Calculated properties

Cd₂GeP₄ in Pnma, #62 | r²SCAN | atomic volume: 22 Å^3/atom